According to DFT-PBE, AlInSc₂N₄ [Cm] has a static k value of 47.6.